Hf4Mn2In5 [P2/m] was studied in r²SCAN, where its formation energy per atom equals -0.21 eV/atom.

BaMnSbSe4 [P2_1/c] was studied in r²SCAN, where its crystal density equals 4.81 g/cc, its energy above the lowest-energy combination of other phases equals 92 meV atom⁻¹ and its cohesive energy of the solid equals 3.57 eV/atom.

SrSn2O5 [C2/c] was studied in r²SCAN, where its formation energy per atom equals -2.15 eV/atom.

Y2ZrBi2Se (10-13) [P6_3/mmc] was studied in r²SCAN, where its E_surf equals 0.88 J m⁻².

Within r2SCAN+rVV10, VSb3S6 [P2_1/m] is found to have a V/N of 24.0 Å³ per atom.

Within r2SCAN+rVV10, SiSb4 [P2_1/m] (ISPIN = 1) is found to have a crystal density of 5.77 g/cc, a cohesive energy of the solid of 3.15 eV/atom and a N(E_F) of 0.075 per eV per atom.

Within diffusion Monte Carlo on cohesion (with LDA's fixed nodes), Na6BaI8 [Fm-3m] is found to have a DMC atomization energy per atom of 2.93 eV/atom.

rubidium tetrafluoroborate (RbBF4) [Pnma] was studied in r²SCAN, where its net magnetic moment μ equals 0.00 μB/atom.

InTaS4 [P2/c] was studied in r2SCAN+rVV10, where its V/N equals 22.1 Å³ per atom.

Mo5S12 [P622] was studied in rev-vdW-DF2, where its net magnetic moment μ equals 0.00 μB/atom.

Gd3Nb4O3 [I4/mmm] was studied in r²SCAN, where its V/N equals 16.3 Å³ per atom.

Within r²SCAN, PbHfF8 [I-4m2] is found to have a crystal density of 7.13 g/cc, an energy above the lowest-energy combination of other phases of 23 meV atom⁻¹ and a cohesive energy of the solid of 4.67 eV/atom.